First-principles data

compound, symmetry, functional, E_form [eV atom⁻¹]
Rb3YI6, R-3, r2SCAN+rVV10, -1.92